Simulation summary

With r2SCAN + T-matrix and Boltzmann transport, we obtain for H in an interstitial position (H(i)) in zinc-blende SiC (charge state +1, free-carrier scattering neglected, defect concentration 1 × 10²⁰ cm⁻³) (remark: this method missed its lab check on dopants that give free carriers; the defect's scattering is probably a little low; rough, as an atom is too loosely held to be harmonic; its structure depends on the supercell's size) a κL (300 K, massless defect, IFC perturbation only) of 202 W/(m·K).